bare W(110), reaction Hf(NMe2)4 → C8H23HfN4* + H* (by C-H scission; Hf(NMe2)4 = tetrakis(dimethylamido)hafnium) at a full inhibitor layer of (diethylamino)trimethylsilane (bound by SiMe3(NEt2) → SiC7H18N* + ½ H2; 2.0 per nm²), 1.48 nm² cell, gas at 10 Pa | transition-state theory on r²SCAN+rVV10 (remark: not checked against measurements; an unconfirmed saddle; assumes that the H is carried off; the inhibitors move aside, over an unknown barrier; with estimated vibrations) | log10 of the net rate per site in s⁻¹ at 150 °C, ignoring competing reactions: -13.1 | log10 of the net rate per site in s⁻¹ at 250 °C, ignoring competing reactions: -11.9 | log10 of the net rate per site in s⁻¹ at 350 °C, ignoring competing reactions: -11.1
a-SiO2 with an OH site density of 4.1 sites/nm², reaction O-[C5H13O2Si]* + Ru(EtCp)(dmpd) → O-Ru(EtCp)* + [C5H13O2Si]dmpd (Ru(EtCp)(dmpd) = (2,4-dimethylpentadienyl)(ethylcyclopentadienyl)ruthenium) at a full inhibitor layer of trimethoxy(propyl)silane (bound by Si(nPr)(OMe)3 + H* → SiC5H13O2* + CH4O; 2.8 per nm²), 1.45 nm² supercell, gas pressure 10 Pa | transition-state theory on rev-vdW-DF2//r²SCAN+rVV10 (remark: not checked against measurements; a structure isn't fully relaxed; from a constrained structure, not a true saddle; one patch of a glass that a learned potential made; the final products' energy is unknown; the slab has a lower form; with estimated vibrations) | log10 of the net rate per site in s⁻¹ at 150 °C, ignoring competing reactions: -61.8 | log10 of the net rate per site in s⁻¹ at 250 °C, ignoring competing reactions: -50.3 | log10 of the net rate per site in s⁻¹ at 350 °C, ignoring competing reactions: -42.5
amorphous Si3N4 with 4.3 NH2 and 4.3 NH per nm², reaction [C5H7O2]* + RuO4 → [C5H7O2]O2RuO2* at a full inhibitor layer of acetylacetone (enol) (bound by Hacac + NH2* → C5H7O2* + NH3; 3.4 per nm²), less one molecule per cell,, 1.16 nm² cell, gas at 10 Pa | transition-state theory on r²SCAN+rVV10 (remark: not checked against measurements; an unconfirmed saddle; its edge-sharing tetrahedra may be unusually reactive; one patch of a glass that a learned potential made; the product can fall back, so it assumes a further step that takes 1 s; the slab has a lower form; with estimated vibrations) | log10 of the net rate per site in s⁻¹ at 150 °C, ignoring competing reactions: 2.8 | log10 of the net rate per site in s⁻¹ at 250 °C, ignoring competing reactions: 2.3 | log10 of the net rate per site in s⁻¹ at 350 °C, ignoring competing reactions: 1.2
a-HfO2 with an OH site density of 6.7 sites/nm², reaction [C6H13S]* + HfCl4 → Cl* + [C6H13S]HfCl3 at a full inhibitor layer of hexanethiol (bound by HexSH + OH* → C6H13S* + H2O; 4.2 per nm²), less one molecule per cell,, 1.19 nm² supercell, gas pressure 10 Pa | transition-state theory on HSE06-D3(BJ)//r²SCAN+rVV10 (remark: not checked against measurements; a lower path may exist; from a constrained structure, not a true saddle; in the adsorbed product the ligand only bridges to the surface; one patch of a glass that a learned potential made; the products lie above the transition state; the separated products may be too high; the top may be a constrained point on the way into the layer; with estimated vibrations) | log10 of the net rate per site in s⁻¹ at 150 °C, ignoring competing reactions: -8.0 | log10 of the net rate per site in s⁻¹ at 250 °C, ignoring competing reactions: -2.8 | log10 of the net rate per site in s⁻¹ at 350 °C, ignoring competing reactions: 0.7
a-Al2O3 with an OH site density of 7.2 sites/nm², reaction O-[C2H5]* + MoO2Cl2 → O-MoOCl2(O[C2H5])* at a full inhibitor layer of iodoethane (bound by EtI + H* → C2H5* + HI; 4.5 per nm²), less one molecule per cell,, 1.11 nm² supercell, gas pressure 10 Pa | transition-state theory on optB88-vdW//r²SCAN+rVV10 (remark: not checked against measurements; one patch of a glass that a learned potential made; the slab has a lower form; with estimated vibrations) | log10 of the net rate per site in s⁻¹ at 250 °C, ignoring competing reactions: -13.9 | log10 of the net rate per site in s⁻¹ at 400 °C, ignoring competing reactions: -11.0 | log10 of the net rate per site in s⁻¹ at 550 °C, ignoring competing reactions: -9.2
bare (111) face of copper, reaction Ru(tmm)(CO)3 → Ru(tmm)(CO)2* + CO* (Ru(tmm)(CO)3 = tricarbonyl(trimethylenemethane)ruthenium) at a full inhibitor layer of iodoethane (bound by EtI → C2H5* + I*; 2.7 per nm²), 1.48 nm² supercell, gas pressure 10 Pa | transition-state theory on optB88-vdW//r²SCAN+rVV10 (remark: not checked against measurements; from a constrained structure, not a true saddle; the product can fall back, so it assumes a further step that takes 1 s; with estimated vibrations) | log10 of the net rate per site in s⁻¹ at 150 °C, ignoring competing reactions: -14.8 | log10 of the net rate per site in s⁻¹ at 250 °C, ignoring competing reactions: -14.5 | log10 of the net rate per site in s⁻¹ at 350 °C, ignoring competing reactions: -14.3
clean TiN(100) surface, reaction MoCl5 → MoCl4* + Cl* at a full inhibitor layer of bis(dimethylamino)dimethylsilane (bound by SiMe2(NMe2)2 → SiC4H12N* + C2H6N*; 1.1 per nm²), less one molecule per cell,, 1.78 nm² supercell, gas pressure 10 Pa | transition-state theory on r²SCAN+rVV10 (remark: not checked against measurements; the product can fall back, so it assumes a further step that takes 1 s; with estimated vibrations) | log10 of the net rate per site in s⁻¹ at 250 °C, ignoring competing reactions: 2.0 | log10 of the net rate per site in s⁻¹ at 400 °C, ignoring competing reactions: 1.7 | log10 of the net rate per site in s⁻¹ at 550 °C, ignoring competing reactions: 1.5
bare Ru(0001), reaction Ru(PhEt)(Et-chd) → Ru(PhEt)* + Et-chd* (Ru(PhEt)(Et-chd) = (1-ethyl-1,4-cyclohexadiene)(ethylbenzene)ruthenium) at a full inhibitor layer of butylphosphonic acid (bound by BuPO3H2 → PC4H10O3* + ½ H2; 5.7 per nm²), less one molecule per cell,, 1.57 nm² cell, gas at 10 Pa | transition-state theory on rev-vdW-DF2//r²SCAN+rVV10 (remark: not checked against measurements; from a constrained structure, not a true saddle; its electronic state is in doubt; the final products' energy is unknown; the inhibitors move aside, over an unknown barrier; the reference layer relaxed to a lower form; with estimated vibrations) | log10 of the net rate per site in s⁻¹ at 150 °C, ignoring competing reactions: -88.2 | log10 of the net rate per site in s⁻¹ at 250 °C, ignoring competing reactions: -71.4 | log10 of the net rate per site in s⁻¹ at 350 °C, ignoring competing reactions: -59.9
a-TiO2 with an OH site density of 4.1 sites/nm², reaction O-H* + MoCl5 → O-MoCl4* + HCl at a full inhibitor layer of butylphosphonic acid (bound by BuPO3H2 + OH* → PC4H10O3* + H2O; 3.4 per nm²), 1.46 nm² supercell, gas pressure 10 Pa | transition-state theory on optB88-vdW//r²SCAN+rVV10 (remark: not checked against measurements; from a constrained structure, not a true saddle; one patch of a glass that a learned potential made; the final products' energy is unknown; with estimated vibrations) | log10 of the net rate per site in s⁻¹ at 250 °C, ignoring competing reactions: -21.1 | log10 of the net rate per site in s⁻¹ at 400 °C, ignoring competing reactions: -16.7 | log10 of the net rate per site in s⁻¹ at 550 °C, ignoring competing reactions: -13.9